{"compound": "SnSiO4", "space_group": "Pmn21, orthorhombic", "system": "(100) surface, 5.9 Å film", "method": "PBE0@PBE", "theoretical minimum direct band gap [eV]": 3.880}